r2SCAN predicts that a Zn atom (neighbours O at 1.93, 1.96 and 2.01 Å; nearest metal Zn at 2.81 Å; 1.47 Å from the defect) with the most spin in its sphere at an O vacancy (charge +1; the missing O was bonded to 1 In and 3 Zn; nearest metals Zn at 1.5 Å, Zn at 2.1 Å, In at 2.5 Å, Zn at 3.5 Å and Ga at 3.6 Å) in amorphous phase of In-Ga-Zn-O with 2:1:2 cation stoichiometry (remark: not checked against measurements; a learned potential made the glass; it may ionize in a larger cell; the isotropic part lacks core polarization; this form is never the stable one in HSE06) has an A_iso(⁶⁷Zn) of 383 MHz, a smallest-magnitude principal value of the ⁶⁷Zn hyperfine tensor of 372 MHz, a zinc-67 principal hyperfine parameter A of intermediate magnitude of 373 MHz and a principal ⁶⁷Zn HFCC (largest in magnitude) of 404 MHz.

HSE06 on r²SCAN geometries gives the metal with the most spin at an O vacancy (charge +1) in amorphous indium-zinc oxide (1:2 In:Zn) (remark: not checked against measurements; a learned potential made the glass; the isotropic part lacks core polarization; such forms are almost never the stable ones; most sites may ionize in a larger cell) an isotropic ⁶⁷Zn hyperfine coupling (mean over 5 sites where that is Zn) of 184 MHz, an isotropic ⁶⁷Zn hyperfine coupling (lowest of 5 sites where that is Zn) of 113 MHz, an isotropic ⁶⁷Zn hyperfine coupling (highest of 5 sites where that is Zn) of 310 MHz and a scatter (1σ) of the isotropic ⁶⁷Zn hyperfine coupling (over 5 sites where that is Zn) of 80 MHz.

LAK on r²SCAN geometries predicts that a Zn atom (neighbours O at 1.94, 1.95 and 2.00 Å; nearest metal Ga at 2.94 Å; 2.58 Å from the defect) at an O vacancy (charge +1; the missing O was bonded to 2 Ga and 2 Zn; nearest metals Ga at 2.2 Å, Ga at 2.3 Å, Zn at 2.4 Å, Zn at 2.6 Å and Ga at 3.5 Å) in amorphous gallium-zinc oxide (2:1 Ga:Zn) (remark: not checked against measurements; a learned potential made the glass; the isotropic part lacks core polarization; this form is never the stable one in HSE06) has an A_iso(⁶⁷Zn) of 68.4 MHz, a smallest-magnitude principal value of the ⁶⁷Zn hyperfine tensor of 61.0 MHz, a zinc-67 principal hyperfine parameter A of intermediate magnitude of 63.4 MHz and a principal ⁶⁷Zn HFCC (largest in magnitude) of 80.7 MHz.

HSE06 on r²SCAN geometries gives a Zn atom (neighbours O at 1.88, 1.97 and 2.04 Å; nearest metal Zn at 2.82 Å; 2.09 Å from the defect) at an O vacancy (charge +1; the missing O was bonded to 1 In, 1 Ga and 2 Zn; nearest metals Zn at 2.1 Å, Zn at 2.1 Å, In at 2.5 Å, Ga at 2.9 Å and Ga at 3.2 Å) in amorphous phase of In-Ga-Zn-O with 3:1:2 cation stoichiometry (remark: not checked against measurements; a learned potential made the glass; it may ionize in a larger cell; the isotropic part lacks core polarization; this form is never the stable one in HSE06) an A_iso(⁶⁷Zn) of 178 MHz, a smallest-magnitude principal value of the ⁶⁷Zn hyperfine tensor of 170 MHz, a zinc-67 principal hyperfine parameter A of intermediate magnitude of 171 MHz and a principal ⁶⁷Zn HFCC (largest in magnitude) of 192 MHz.

LAK on r²SCAN geometries gives a Zn atom (neighbours O at 1.93, 1.94 and 2.02 Å; H at 1.78 and 1.80 Å; nearest metal Zn at 2.83 Å; 1.78 Å from the defect) at an O vacancy holding two H (charge +1; as two H on metals; the missing O was bonded to 1 In and 3 Zn; nearest metals Zn at 1.8 Å, In at 2.0 Å, Zn at 2.1 Å, Zn at 3.0 Å and Zn at 3.1 Å) in low-density amorphous structure of InGaZnO4 at 4.75 grams per cubic centimetre (remark: a learned potential made the glass; the structure isn't a minimum in HSE06; the isotropic part lacks core polarization; this form is never the stable one in HSE06) an A_iso(⁶⁷Zn) of -54.6 MHz, a smallest-magnitude principal value of the ⁶⁷Zn hyperfine tensor of -37.2 MHz, a zinc-67 principal hyperfine parameter A of intermediate magnitude of -55.8 MHz and a principal ⁶⁷Zn HFCC (largest in magnitude) of -70.9 MHz.

HSE06 on r²SCAN geometries predicts that a Zn atom (neighbours O at 1.97, 1.97 and 2.07 Å; nearest metal Ga at 2.79 Å; 1.37 Å from the defect) at an O vacancy (charge +1; the missing O was bonded to 1 Ga and 3 Zn; nearest metals Zn at 1.4 Å, Ga at 1.6 Å, Ga at 3.2 Å, Zn at 3.2 Å and Ga at 3.6 Å) in amorphous phase of In-Ga-Zn-O with 1:3:2 cation stoichiometry (remark: not checked against measurements; a learned potential made the glass; the isotropic part lacks core polarization; this form is never the stable one in HSE06) has an A_iso(⁶⁷Zn) of 340 MHz, a smallest-magnitude principal value of the ⁶⁷Zn hyperfine tensor of 328 MHz, a zinc-67 principal hyperfine parameter A of intermediate magnitude of 329 MHz and a principal ⁶⁷Zn HFCC (largest in magnitude) of 364 MHz.

LAK on r²SCAN geometries gives a Zn atom (neighbours O at 1.88, 1.94 and 2.04 Å; H at 1.68 Å; nearest metal Zn at 2.76 Å; 1.68 Å from the defect) at an O vacancy holding one H (charge 0; as H on metal; the missing O was bonded to 2 Ga and 1 Zn; nearest metals Ga at 1.6 Å, Ga at 2.0 Å, Zn at 2.2 Å, Ga at 3.3 Å and Ga at 3.5 Å) in amorphous gallium-zinc oxide (1:1 Ga:Zn) (remark: not checked against measurements; a learned potential made the glass; it may ionize in a larger cell; the isotropic part lacks core polarization; this form is never the stable one in HSE06) an A_iso(⁶⁷Zn) of 56.5 MHz, a smallest-magnitude principal value of the ⁶⁷Zn hyperfine tensor of 52.1 MHz, a zinc-67 principal hyperfine parameter A of intermediate magnitude of 53.5 MHz and a principal ⁶⁷Zn HFCC (largest in magnitude) of 63.9 MHz.

HSE06 on r²SCAN geometries predicts that a Zn atom (neighbours O at 1.91, 1.96, 2.01 and 2.17 Å; nearest metal Zn at 2.94 Å; 3.06 Å from the defect) at interstitial H (charge 0; as H on metal; nearest metals Zn at 1.7 Å, Zn at 1.8 Å, Zn at 3.1 Å, Zn at 3.3 Å and Ga at 3.3 Å) in amorphous Ga-Zn oxide (Ga:Zn = 1:5) (remark: a learned potential made the glass; the structure isn't a minimum in HSE06; the isotropic part lacks core polarization; this form is never the stable one in HSE06) has an A_iso(⁶⁷Zn) of -7.1 MHz, a smallest-magnitude principal value of the ⁶⁷Zn hyperfine tensor of -6.3 MHz, a zinc-67 principal hyperfine parameter A of intermediate magnitude of -7.0 MHz and a principal ⁶⁷Zn HFCC (largest in magnitude) of -7.9 MHz.

LAK on r²SCAN geometries gives a Zn atom (neighbours O at 1.97, 1.98, 2.01, 2.15 and 2.36 Å; nearest metal Zn at 2.76 Å; 4.82 Å from the defect) at interstitial H (charge 0; as a hydroxyl; nearest metals Ga at 2.4 Å, Zn at 2.5 Å, Ga at 2.6 Å, Zn at 2.7 Å and Zn at 2.8 Å) in amorphous Ga-Zn oxide (Ga:Zn = 1:2) (remark: not checked against measurements; a learned potential made the glass; the isotropic part lacks core polarization; this form is never the stable one in HSE06) an A_iso(⁶⁷Zn) of 13.5 MHz, a smallest-magnitude principal value of the ⁶⁷Zn hyperfine tensor of 12.8 MHz, a zinc-67 principal hyperfine parameter A of intermediate magnitude of 13.1 MHz and a principal ⁶⁷Zn HFCC (largest in magnitude) of 14.6 MHz.

LAK on r²SCAN geometries predicts that a Zn atom (neighbours O at 1.91, 1.98, 2.17 and 2.20 Å; nearest metal In at 2.79 Å; 2.19 Å from the defect) at an O vacancy (charge +1; the missing O was bonded to 1 In and 2 Zn; nearest metals Zn at 1.7 Å, Zn at 2.2 Å, In at 2.2 Å, Zn at 2.8 Å and In at 3.2 Å) in amorphous phase of In-Ga-Zn-O with 1:1:2 cation stoichiometry (remark: not checked against measurements; a learned potential made the glass; it may ionize in a larger cell; the isotropic part lacks core polarization; this form is never the stable one in HSE06) has an A_iso(⁶⁷Zn) of 19.8 MHz, a smallest-magnitude principal value of the ⁶⁷Zn hyperfine tensor of 14.3 MHz, a zinc-67 principal hyperfine parameter A of intermediate magnitude of 18.8 MHz and a principal ⁶⁷Zn HFCC (largest in magnitude) of 26.2 MHz.

HSE06 on r²SCAN geometries gives a Zn atom (neighbours O at 1.97, 1.98, 2.15 and 2.20 Å; nearest metal In at 3.06 Å; 2.03 Å from the defect) at an O vacancy (charge +1; the missing O was bonded to 3 In and 1 Zn; nearest metals Zn at 2.0 Å, In at 2.1 Å, In at 2.6 Å, In at 3.1 Å and Zn at 3.6 Å) in amorphous phase of In-Ga-Zn-O with 4:2:3 cation stoichiometry (remark: not checked against measurements; a learned potential made the glass; it may ionize in a larger cell; the isotropic part lacks core polarization; this form is never the stable one in HSE06) an A_iso(⁶⁷Zn) of 78.0 MHz, a smallest-magnitude principal value of the ⁶⁷Zn hyperfine tensor of 75.6 MHz, a zinc-67 principal hyperfine parameter A of intermediate magnitude of 76.4 MHz and a principal ⁶⁷Zn HFCC (largest in magnitude) of 82.1 MHz.

LAK on r²SCAN geometries predicts that a Zn atom (neighbours O at 1.87, 1.98, 1.98 and 2.06 Å; nearest metal Zn at 2.60 Å; 4.36 Å from the defect) at interstitial H (charge 0; as H on metal; nearest metals Zn at 1.7 Å, Zn at 1.8 Å, Zn at 2.1 Å, Zn at 3.5 Å and Ga at 3.5 Å) in amorphous phase of In-Ga-Zn-O with 2:1:3 cation stoichiometry (remark: a learned potential made the glass; the structure isn't a minimum in HSE06; the isotropic part lacks core polarization; this form is never the stable one in HSE06) has an A_iso(⁶⁷Zn) of -29.6 MHz, a smallest-magnitude principal value of the ⁶⁷Zn hyperfine tensor of -23.9 MHz, a zinc-67 principal hyperfine parameter A of intermediate magnitude of -25.2 MHz and a principal ⁶⁷Zn HFCC (largest in magnitude) of -39.5 MHz.

HSE06 on r²SCAN geometries gives a Zn atom (neighbours O at 1.87, 2.01 and 2.17 Å; H at 1.63 Å; nearest metal Ga at 2.62 Å; 1.37 Å from the defect) at an O vacancy holding one H (charge 0; as H on metal; the missing O was bonded to 2 Ga and 2 Zn; nearest metals Zn at 1.4 Å, Ga at 1.9 Å, Ga at 2.3 Å, Zn at 2.6 Å and Zn at 3.0 Å) in amorphous phase of In-Ga-Zn-O with 1:1:4 cation stoichiometry (remark: not checked against measurements; a learned potential made the glass; the isotropic part lacks core polarization; this form is never the stable one in HSE06) an A_iso(⁶⁷Zn) of -13.4 MHz, a smallest-magnitude principal value of the ⁶⁷Zn hyperfine tensor of -9.8 MHz, a zinc-67 principal hyperfine parameter A of intermediate magnitude of -12.6 MHz and a principal ⁶⁷Zn HFCC (largest in magnitude) of -17.7 MHz.

r2SCAN predicts that a Zn atom (neighbours O at 1.88, 1.89 and 1.89 Å; nearest metal In at 3.08 Å; 2.48 Å from the defect) at an O vacancy (charge +1; the missing O was bonded to 1 In and 3 Zn; nearest metals In at 2.0 Å, Zn at 2.4 Å, Zn at 2.5 Å, Zn at 2.7 Å and Zn at 3.7 Å) in amorphous In-Ga-Zn oxide (In:Ga:Zn = 5:1:6) (remark: not checked against measurements; a learned potential made the glass; the isotropic part lacks core polarization; this form is never the stable one in HSE06) has an A_iso(⁶⁷Zn) of -10.0 MHz, a smallest-magnitude principal value of the ⁶⁷Zn hyperfine tensor of -6.9 MHz, a zinc-67 principal hyperfine parameter A of intermediate magnitude of -10.6 MHz and a principal ⁶⁷Zn HFCC (largest in magnitude) of -12.4 MHz.

LAK on r²SCAN geometries gives a Zn atom (neighbours O at 1.91, 1.91 and 2.06 Å; nearest metal Ga at 2.88 Å; 1.98 Å from the defect) at an O vacancy (charge +1; the missing O was bonded to 1 In, 1 Ga and 2 Zn; nearest metals Ga at 1.9 Å, Zn at 2.0 Å, Zn at 2.3 Å, In at 2.8 Å and Ga at 3.5 Å) in amorphous In-Ga-Zn oxide (In:Ga:Zn = 1:3:6) (remark: not checked against measurements; a learned potential made the glass; the isotropic part lacks core polarization; this form is never the stable one in HSE06) an A_iso(⁶⁷Zn) of 143 MHz, a smallest-magnitude principal value of the ⁶⁷Zn hyperfine tensor of 133 MHz, a zinc-67 principal hyperfine parameter A of intermediate magnitude of 137 MHz and a principal ⁶⁷Zn HFCC (largest in magnitude) of 159 MHz.

r2SCAN gives a Zn atom (neighbours O at 2.00, 2.00, 2.02 and 2.06 Å; H at 1.84 Å; nearest metal Zn at 2.85 Å; 1.84 Å from the defect) at interstitial H (charge 0; as H on metal; nearest metals Zn at 1.7 Å, Zn at 1.8 Å, Zn at 2.8 Å, Zn at 2.9 Å and In at 2.9 Å) in amorphous indium-zinc oxide (1:3 In:Zn) (remark: a learned potential made the glass; the structure isn't a minimum in HSE06; the isotropic part lacks core polarization; this form is never the stable one in HSE06) an A_iso(⁶⁷Zn) of -23.1 MHz, a smallest-magnitude principal value of the ⁶⁷Zn hyperfine tensor of -11.1 MHz, a zinc-67 principal hyperfine parameter A of intermediate magnitude of -26.2 MHz and a principal ⁶⁷Zn HFCC (largest in magnitude) of -31.9 MHz.

HSE06 on r²SCAN geometries predicts that a Zn atom (neighbours O at 1.90, 2.01, 2.02 and 2.05 Å; nearest metal In at 2.97 Å; 4.91 Å from the defect) at an O vacancy (charge +1; the missing O was bonded to 1 In and 3 Zn; nearest metals In at 1.7 Å, Zn at 2.2 Å, Zn at 2.4 Å, Zn at 2.9 Å and Zn at 3.3 Å) in amorphous indium-zinc oxide (1:1 In:Zn) (remark: not checked against measurements; a learned potential made the glass; it may ionize in a larger cell; the isotropic part lacks core polarization; this form is never the stable one in HSE06) has an A_iso(⁶⁷Zn) of 9.2 MHz, a smallest-magnitude principal value of the ⁶⁷Zn hyperfine tensor of 8.5 MHz, a zinc-67 principal hyperfine parameter A of intermediate magnitude of 8.7 MHz and a principal ⁶⁷Zn HFCC (largest in magnitude) of 10.5 MHz.

LAK on r²SCAN geometries gives a Zn atom (neighbours O at 1.91, 1.94, 2.05 and 2.08 Å; H at 1.99 Å; nearest metal In at 2.99 Å; 1.99 Å from the defect) at interstitial H (charge 0; as H on metal; nearest metals Zn at 2.0 Å, In at 2.2 Å, Zn at 2.6 Å, In at 2.8 Å and In at 3.1 Å) in amorphous phase of In-Ga-Zn-O with 4:1:1 cation stoichiometry (remark: a learned potential made the glass; the structure isn't a minimum in HSE06; the isotropic part lacks core polarization; this form is never the stable one in HSE06) an A_iso(⁶⁷Zn) of -43.9 MHz, a smallest-magnitude principal value of the ⁶⁷Zn hyperfine tensor of -38.5 MHz, a zinc-67 principal hyperfine parameter A of intermediate magnitude of -41.1 MHz and a principal ⁶⁷Zn HFCC (largest in magnitude) of -52.1 MHz.

HSE06 on r²SCAN geometries predicts that a Zn atom (neighbours O at 1.87, 1.94 and 2.02 Å; nearest metal Ga at 2.63 Å; 1.96 Å from the defect) at an O vacancy (charge +1; the missing O was bonded to 2 In, 1 Ga and 1 Zn; nearest metals Ga at 1.8 Å, Zn at 2.0 Å, In at 2.5 Å, In at 3.0 Å and Ga at 3.5 Å) in amorphous phase of In-Ga-Zn-O with 5:1:3 cation stoichiometry (remark: not checked against measurements; a learned potential made the glass; the isotropic part lacks core polarization; this form is never the stable one in HSE06) has an A_iso(⁶⁷Zn) of 138 MHz, a smallest-magnitude principal value of the ⁶⁷Zn hyperfine tensor of 124 MHz, a zinc-67 principal hyperfine parameter A of intermediate magnitude of 129 MHz and a principal ⁶⁷Zn HFCC (largest in magnitude) of 162 MHz.

LAK on r²SCAN geometries predicts that a Zn atom (neighbours O at 1.86, 1.93, 2.00 and 2.06 Å; nearest metal In at 2.93 Å; 4.37 Å from the defect) at interstitial H (charge 0; as H on metal; nearest metals Zn at 1.7 Å, Zn at 1.7 Å, In at 2.8 Å, Zn at 3.0 Å and In at 3.0 Å) in amorphous indium-zinc oxide (1:5 In:Zn) (remark: a learned potential made the glass; the structure isn't a minimum in HSE06; the isotropic part lacks core polarization; this form is never the stable one in HSE06) has an A_iso(⁶⁷Zn) of -34.4 MHz, a smallest-magnitude principal value of the ⁶⁷Zn hyperfine tensor of -23.8 MHz, a zinc-67 principal hyperfine parameter A of intermediate magnitude of -31.4 MHz and a principal ⁶⁷Zn HFCC (largest in magnitude) of -48.1 MHz.